Computed values

reaction Rh(C2H4)2(acac)* → Rh(C2H4)2* + acac* on Rh(111) precovered with 11.4 Al per nm², 1.57 nm² cell, acac: acetylacetonate by harmonic transition-state theory on r²SCAN+rVV10//rev-vdW-DF2 (remark: the same calculation in rev-vdW-DF2 missed its lab check on clean surfaces' barriers; the surface itself rearranges; it may split as it lands; the layer has a lower arrangement that the search missed; the search may have missed a lower arrangement of the layer; the slab's lower magnetic state isn't used; may be too fast, as any rise to the separated fragments isn't counted) => log10 k_fwd (s⁻¹) at 200 °C 6.7, log10 k_fwd (s⁻¹) at 300 °C 8.0, log10 k_fwd (s⁻¹) at 400 °C 8.9
reaction Ir(MeCp)(cod)* → Ir(cyclo[CCH2CH2CHCHCH2CH2CH])(MeCp)* + H* on Ir(211) precovered with 7.7 O per nm², 1.82 nm² cell, cod: 1,5-cyclooctadiene by harmonic transition-state theory on r²SCAN+rVV10//rev-vdW-DF2 (remark: the same calculation in rev-vdW-DF2 missed its lab check on clean surfaces' barriers; an adsorbed state may be short-lived; may be too fast, as any rise to the separated fragments isn't counted) => log10 k_fwd (s⁻¹) at 200 °C -3.7, log10 k_fwd (s⁻¹) at 300 °C -1.5, log10 k_fwd (s⁻¹) at 400 °C 0.2
the reaction HCOOH* → CHOH* + O* on Ru(10-15) precovered with 2.4 Me-amd per nm², 1.69 nm² cell, Me-amd: N,N'-dimethylacetamidinate by harmonic transition-state theory on rev-vdW-DF2 (remark: this method missed its lab check on clean surfaces' barriers) => log10 k_fwd (s⁻¹) at 200 °C 6.3, log10 k_fwd (s⁻¹) at 300 °C 7.3, log10 k_fwd (s⁻¹) at 400 °C 8.1, 300 °C reverse rate constant per site at unit coverages, log10(k/s⁻¹) 0.9
Al–F bond cleavage in adsorbed Al(CH3CH(CH2)CH3)F to give adsorbed Al(CH3CH(CH2)CH3) and F on Al/Ru-terminated RuAl(110) by harmonic transition-state theory on RPBE//rev-vdW-DF2 => log10 k_fwd (s⁻¹) at 200 °C 9.7, log10 k_fwd (s⁻¹) at 300 °C 10.5, log10 k_fwd (s⁻¹) at 400 °C 11.1, 300 °C reverse rate constant per site at unit coverages, log10(k/s⁻¹) 13.1
reaction HCl* → Cl* + H* on Si-terminated PtSi(011) (axes b < a < c) precovered with 6.3 Cl per nm², 1.58 nm² cell by harmonic transition-state theory on r²SCAN+rVV10//rev-vdW-DF2 (remark: the same calculation in rev-vdW-DF2 missed its lab check on clean surfaces' barriers; the surface itself rearranges) => log10 k_fwd (s⁻¹) at 200 °C 4.5, log10 k_fwd (s⁻¹) at 300 °C 5.6, log10 k_fwd (s⁻¹) at 400 °C 6.4, log₁₀ of the reaction probability per gas-surface collision at 300 °C, without blocking by the layer -7.0
CH3CH2I* dissociation to CH2CH2I* + H* on (CH3)3CN/Mo(110) with 2.9 (CH3)3CN species/nm², 1.75 nm² cell by harmonic transition-state theory on optB88-vdW//rev-vdW-DF2 (remark: the same calculation in rev-vdW-DF2 missed its lab check on clean surfaces' barriers; the barrier may be too high, as the path starts above the reactants' lowest state; the path may rise further; only an estimate, as no saddle converged; further bonds break past the saddle) => log10 k_fwd (s⁻¹) at 200 °C 3.9, log10 k_fwd (s⁻¹) at 300 °C 5.3, log10 k_fwd (s⁻¹) at 400 °C 6.2
the reaction NH* → H* + N* on Al/Cu-terminated θ-CuAl2(101) by harmonic transition-state theory on rev-vdW-DF2 (remark: this method missed its lab check on barriers) => log10 k_fwd (s⁻¹) at 200 °C 1.3, log10 k_fwd (s⁻¹) at 300 °C 3.4, log10 k_fwd (s⁻¹) at 400 °C 4.9
reaction Ta(NH3)Cp2* → Ta(NH3)(Cp)* + (Cp)* on N-terminated ε-TaN(10-11) by harmonic transition-state theory on r²SCAN+rVV10//rev-vdW-DF2 (remark: the same calculation in rev-vdW-DF2 missed its lab check on barriers; a much lower path may exist; an earlier saddle may be higher; only an estimate, as no saddle converged) => log10 k_fwd (s⁻¹) at 200 °C -1.2, log10 k_fwd (s⁻¹) at 300 °C 1.6, log10 k_fwd (s⁻¹) at 400 °C 3.5, 300 °C reverse rate constant per site at unit coverages, log10(k/s⁻¹) -5.8
the reaction SiH2I2* → SiH2I* + I* on Si-terminated tetragonal WSi2(112) precovered with 9.6 CO per nm², 1.24 nm² cell by harmonic transition-state theory on optB88-vdW//rev-vdW-DF2 (remark: the same calculation in rev-vdW-DF2 missed its lab check on clean surfaces' barriers; the surface itself rearranges; the layer rearranges into a lower form than its reference; an adsorbed state may be short-lived; the layer has a lower arrangement that the search missed; the barrier may be too high, as the path starts above the reactants' lowest state; counts from the reactant's rearranged layer; the top may be too high, as its layer is in a higher form than the reactant's; the search may have missed a lower arrangement of the layer; may include a further rebuilding of the surface; the layer is metastable; only an estimate, as no saddle converged) => log10 k_fwd (s⁻¹) at 200 °C -5.8, log10 k_fwd (s⁻¹) at 300 °C -2.4, log10 k_fwd (s⁻¹) at 400 °C 0.1, 300 °C reverse rate constant per site at unit coverages, log10(k/s⁻¹) -15.1
reaction Mo((CH3)3CN)2(N(CH3)2)2* → Mo(CH3C(CH2)(CH3)N)((CH3)3CN)(N(CH3)2)2* + H* on Si-terminated tetragonal MoSi2(112) precovered with 2.4 N(CH3)2 per nm², 1.65 nm² cell by harmonic transition-state theory on rev-vdW-DF2 (remark: this method missed its lab check on clean surfaces' barriers; the layer rearranges into a higher form than its reference, and a lower one may exist; may be too fast, as any rise to the separated fragments isn't counted) => log10 k_fwd (s⁻¹) at 200 °C -5.1, log10 k_fwd (s⁻¹) at 300 °C -2.1, log10 k_fwd (s⁻¹) at 400 °C 0.0, log₁₀ of the reaction probability per gas-surface collision at 300 °C, without blocking by the layer -7.8
the reaction cyclo[C(CH2CH3)(SiCl2)CHCHCHCH]* → (EtCp)* + SiCl2* on Ni/Si-terminated NiSi(010) (axes b < a < c) by harmonic transition-state theory on r²SCAN+rVV10//rev-vdW-DF2 (remark: the same calculation in rev-vdW-DF2 missed its lab check on barriers) => log10 k_fwd (s⁻¹) at 200 °C 0.8, log10 k_fwd (s⁻¹) at 300 °C 3.0, log10 k_fwd (s⁻¹) at 400 °C 4.5, 300 °C reverse rate constant per site at unit coverages, log10(k/s⁻¹) -2.0
reaction Ti(N(CH3)2)2Cl2* + H* → Ti(N(CH3)2)2Cl* + HCl* on Si-terminated C49-TiSi2(021) (axes a < c < b) by harmonic transition-state theory on r²SCAN+rVV10//rev-vdW-DF2 (remark: the same calculation in rev-vdW-DF2 missed its lab check on barriers) => log10 of the forward rate constant in s⁻¹ at 200 °C, per site at unit coverages -4.1, log10 of the forward rate constant in s⁻¹ at 300 °C, per site at unit coverages -1.2, log10 of the forward rate constant in s⁻¹ at 400 °C, per site at unit coverages 0.9, 300 °C reverse rate constant per site at unit coverages, log10(k/s⁻¹) 9.8
reaction Co(tmeda)Cl2* → Co(CH3N(CH3)CH2CHN(CH3)CH3)Cl2* + H* on Si-terminated CoSi2(111) precovered with 5.4 CH3 per nm², 1.49 nm² cell, tmeda: tetramethylethylenediamine by harmonic transition-state theory on optB88-vdW//rev-vdW-DF2 (remark: the same calculation in rev-vdW-DF2 missed its lab check on clean surfaces' barriers; the surface itself rearranges; only an estimate, as no saddle converged; may be too fast, as any rise to the separated fragments isn't counted) => log10 k_fwd (s⁻¹) at 200 °C 1.4, log10 k_fwd (s⁻¹) at 300 °C 3.3, log10 k_fwd (s⁻¹) at 400 °C 4.6
CH3CH* → CH2CH* + H* on the Al-terminated Ni2Al3(10-11) surface by harmonic transition-state theory on RPBE//rev-vdW-DF2 => log10 k_fwd (s⁻¹) at 200 °C 1.6, log10 k_fwd (s⁻¹) at 300 °C 3.6, log10 k_fwd (s⁻¹) at 400 °C 5.0, 300 °C reverse rate constant per site at unit coverages, log10(k/s⁻¹) 6.3
reaction Hf(NH3)CpCl2* → Hf(NH2)CpCl2* + H* on Hf/N-terminated HfN(100) by harmonic transition-state theory on optB88-vdW//rev-vdW-DF2 (remark: the same calculation in rev-vdW-DF2 missed its lab check on barriers; the barrier may be too low, as DFT didn't follow the whole path) => log10 k_fwd (s⁻¹) at 200 °C 7.8, log10 k_fwd (s⁻¹) at 300 °C 8.7, log10 k_fwd (s⁻¹) at 400 °C 9.4, 300 °C reverse rate constant per site at unit coverages, log10(k/s⁻¹) -9.1